tetragonal ZnCdO2 (space group P-4m2, No. 115) | PBE0-1/3 (remark: doubtful: it includes the strain energy of another functional's geometry) | formation energy referenced to the F-43m phases of ZnO and CdO: 28.09 meV per atom